Simulation summary

- monoclinic Ba$_{3}$Te$_{2}$F$_{2}$ in C2/m: r2SCAN+rVV10 single-crystal elastic constant C46 0.7 GPa